Formula & Space group & Theory & Computed band gap including spin-orbit coupling [eV] \\
\hline
LaNiIr & Imma & r2SCAN & 0.00 \\